* PbZn<sub>3</sub>SSe<sub>3</sub> [Pmm2], +1% uniaxial strain along [010]: r2SCAN V/N 25.2 Å3/atom